DFT results

Within PET-OMat-S (machine-learned potential), TaNi6Si4 (P-6m2, no. 187) is found to have a ΔEf of -0.52 eV atom⁻¹.
KLi2VO4 (I-42m, no. 121) was studied in PBEsol, where its ΔEf equals -2.31 eV atom⁻¹.
Ba2LuAsO6 (Fm-3m, no. 225) was studied in MACE-MPA-0 (machine-learned potential), where its ΔEf equals -2.76 eV atom⁻¹.
scheelite-type CaSeO4 was studied in LDA, where its ΔEf equals -1.98 eV atom⁻¹. Measurements on CaSeO4 (phase not stated) find a formation enthalpy of -265.25 kcal/mol (298 K).